DFT results

Task: estimate the DFT-PBE result for ZnCdC<sub>2</sub>O<sub>6</sub> (No. 148) (1 + 1 superlattice).
Answer: average electron effective mass 0.73 mₑ